PET-OMAD-S (machine-learned potential) predicts that Al$_{Si}$ (next to 6 Li, 1 Si and 3 Zn) in monoclinic lithium zinc silicide (Li$_2$ZnSi$_3$) in Cm, No. 8 (1 in 12) has a substitution energy of 0.72 eV.

GGA-PBE predicts that P$_{S}$ in rhombohedral Zn$_2$STe in R3m, No. 160 (1 in 7) has a substitution energy of 1.35 eV.

GGA-PBE gives B$_{C}$ (site 1 of 2) in 4H-SiC (1 in 16) (remark: doubtful) a substitution energy of 2.09 eV.

PBE+D3(BJ) predicts that Cl substituting for S (next to 3 Zr) in ZrVS4 in P-6m2 (under +1% of biaxial strain in the (0001) plane, 1 in 16) has a substitution energy of -0.83 eV.

rev-vdW-DF2 predicts that Sn$_{Ga}$ (site 1 of 3) in monoclinic copper indium gallium oxide (Cu$_4$InGa$_3$O$_8$) in P2/m, No. 10 (1 in 6) (remark: doubtful: it includes the strain energy of another functional's geometry) has a substitution energy of 2.16 eV.

GGA-PBEsol gives Ba$_{Sr}$ in cubic SrTiO$_3$ in Pm$\bar{3}$m, No. 221 (1 in 8) (remark: doubtful) a substitution energy of 0.32 eV.

DFT-LDA gives Ge substituting for As (next to 4 Ga) in Ga2AlNAs2 in Imm2 (1 in 10) (remark: doubtful: it includes the strain energy of another functional's geometry) a substitution energy of 1.07 eV.

GGA-PBEsol predicts that niobium-site vanadium in trigonal tantalum niobium carbide (TaNb$_2$C$_3$) in P$\bar{3}$m1, No. 164 (1 in 8) has a substitution energy of 0.60 eV.